Simulation summary

| Crystal | Space group | Method | Bulk elastic modulus [GPa] |
|---|---|---|---|
| Pb5STe4 | I4/mmm | PET-OMAD-S (machine-learned potential) | 41 |